Computed values

We ran r2SCAN-D4//ωB97X-D3(BJ) on the gas-phase dissociative ionization e⁻ + Se(NMe2)(OH) → Se(NMe2) + OH⁺ + 2 e⁻ (remark: not checked against measurements) and found that its thermochemical threshold E$_{th}$(0 K) is 15.45 eV.
When the gas-phase dissociative ionization e⁻ + AlMe(NiPr2) → Al(NiPr2) + CH3⁺ + 2 e⁻ is calculated with ωB97M-V//ωB97X-D3(BJ) (remark: not checked against measurements), the thermochemical threshold E$_{th}$(0 K) is 11.25 eV.
We ran B2GP-PLYP-D3(BJ)//ωB97X-D3(BJ) on the gas-phase dissociative ionization e⁻ + MoCl5(NMe3) → MoCl5 + NMe3⁺ + 2 e⁻ (remark: not checked against measurements) and found that its thermochemical threshold E$_{th}$(0 K) is 8.72 eV.
We ran B2GP-PLYP-D3(BJ)//ωB97X-D3(BJ) on the gas-phase dissociative electron attachment e⁻ + Zr(MeCp)Me → Zr(MeCp) + CH3⁻ (remark: not checked against measurements; a ground state's spin is unsure; an electronic state is unsure) and found that its thermochemical threshold E$_{th}$(0 K) is 3.35 eV.
We ran B2GP-PLYP-D3(BJ)//ωB97X-D3(BJ) on the gas-phase ion-pair formation e⁻ + Mo(O)Me → MoO⁺ + CH3⁻ + e⁻ (remark: not checked against measurements; a ground state's spin is unsure) and found that its thermochemical threshold E$_{th}$(0 K) is 10.32 eV.
When the gas-phase dissociative ionization e⁻ + CHFBr2 → CHFBr + Br⁺ + 2 e⁻ is calculated with ωB97M-V//ωB97X-D3(BJ), the thermochemical threshold E$_{th}$(0 K) is 14.43 eV.
We ran B2GP-PLYP-D3(BJ)//ωB97X-D3(BJ) on the gas-phase reaction e + RhS → S⁺ + Rh + 2e (remark: not checked against measurements; a ground state's spin is unsure; an atom's spin-orbit lowering may be too small) and found that its thermochemical threshold E$_{th}$(0 K) is 13.99 eV.
When electron-impact cracking of SiF$_3$Br gas to SiF$_3$⁺ + Br + 2e⁻ is calculated with ωB97M-V//ωB97X-D3(BJ) (remark: not checked against measurements), the thermochemical threshold E$_{th}$(0 K) is 13.25 eV.
When the CF$_3$⁻ + In(CF$_3$) fragmentation channel in DEA to gaseous In(CF$_3$)$_2$ is calculated with PBE0-D3(BJ)//ωB97X-D3(BJ) (remark: not checked against measurements), the thermochemical threshold E$_{th}$(0 K) is -0.66 eV.
When the gas-phase ion-pair formation e⁻ + ZnMe(CH2tBu) → ZnMe⁻ + CH2tBu⁺ (rearranged) + e⁻ is calculated with ωB97M-V//ωB97X-D3(BJ) (remark: not checked against measurements), the thermochemical threshold E$_{th}$(0 K) is 8.59 eV.
We ran r2SCAN-D4//ωB97X-D3(BJ) on the gas-phase dissociative electron attachment e⁻ + SiMeBr2 → SiMeBr⁻ + Br (remark: not checked against measurements) and found that its thermochemical threshold E$_{th}$(0 K) is 1.84 eV.
When electron-impact ion-pair formation of S⁺ and F⁻ from gas-phase SF is calculated with r2SCAN-D4//ωB97X-D3(BJ) (remark: not checked against measurements), the thermochemical threshold E$_{th}$(0 K) is 10.80 eV.
When the gas-phase dissociative electron attachment e⁻ + InMe(dmp) → InMe + dmp⁻ (dmp: 3-dimethylaminopropyl) is calculated with B2GP-PLYP-D3(BJ)//ωB97X-D3(BJ) (remark: not checked against measurements), the thermochemical threshold E$_{th}$(0 K) is 1.57 eV.
We ran CCSD(T)//ωB97X-D3(BJ) on the gas-phase dissociative electron attachment e⁻ + MoO(OMe) → Mo(OMe) + O⁻ (remark: not checked against measurements; some of this molecule's thresholds have a large triples correction) and found that its thermochemical threshold E$_{th}$(0 K) is 5.50 eV.
When the process ZrOCl(g) + e⁻ → ZrCl(g) + O⁺(g) + 2e⁻ is calculated with CCSD(T)//ωB97X-D3(BJ) (remark: not checked against measurements; a large triples correction; a ground state's spin is unsure), the thermochemical threshold E$_{th}$(0 K) is 21.59 eV.
We ran PBE0-D3(BJ)//ωB97X-D3(BJ) on the gas-phase dissociative electron attachment e⁻ + C2H3Cl → C2H3⁻ + Cl (parent molecule: chloroethylene) (remark: not checked against measurements) and found that its thermochemical threshold E$_{th}$(0 K) is 3.51 eV.
We ran PBE0-D3(BJ)//ωB97X-D3(BJ) on dissociative electron attachment to gas-phase SeI yielding I⁻ and Se (remark: not checked against measurements) and found that its thermochemical threshold E$_{th}$(0 K) is -0.84 eV.
When dissociative electron ionisation of isolated NiCl(NH$_2$) (products: NiCl, NH$_2$⁺, 2 e⁻) is calculated with ωB97M-V//ωB97X-D3(BJ) (remark: not checked against measurements; an electronic state is unsure), the thermochemical threshold E$_{th}$(0 K) is 14.15 eV.
We ran CCSD(T)//ωB97X-D3(BJ) on Rh(CO)$_2$⁻ formation by electron attachment to gas-phase RhH(CO)$_2$ with loss of a neutral hydrogen atom (remark: not checked against measurements) and found that its thermochemical threshold E$_{th}$(0 K) is 0.76 eV.
When the gas-phase ion-pair formation e⁻ + AlH(OMe)2 → Al(OMe)2⁺ + H⁻ + e⁻ is calculated with CCSD(T)//ωB97X-D3(BJ) (remark: not checked against measurements), the thermochemical threshold E$_{th}$(0 K) is 9.76 eV.
We ran ωB97M-V//ωB97X-D3(BJ) on the gas-phase dissociative ionization e⁻ + InCl(NMe2) → In(NMe2)⁺ + Cl + 2 e⁻ (remark: not checked against measurements) and found that its thermochemical threshold E$_{th}$(0 K) is 9.32 eV.
We ran CCSD(T)//ωB97X-D3(BJ) on the process NbO$_2$F(g) + e⁻ → NbOF(g) + O⁺(g) + 2e⁻ (remark: not checked against measurements; a large triples correction) and found that its thermochemical threshold E$_{th}$(0 K) is 20.42 eV.
When the gas-phase dissociative electron attachment e⁻ + WOBr2 → WBr2 + O⁻ is calculated with CCSD(T)//ωB97X-D3(BJ) (remark: not checked against measurements; some of this molecule's thresholds have a large triples correction; a ground state's spin is unsure), the thermochemical threshold E$_{th}$(0 K) is 6.32 eV.
When the gas-phase ion-pair formation e⁻ + EtCHO → CH3CHCHO⁺ + H⁻ + e⁻ (parent molecule: propanal) is calculated with PBE0-D3(BJ)//ωB97X-D3(BJ) (remark: not checked against measurements), the thermochemical threshold E$_{th}$(0 K) is 11.83 eV.